DFT results

orthorhombic Mg2STe3Zn2 [Pmm2], +2% uniaxial strain along [100]; HSEsol; calculated band gap: 1.98 eV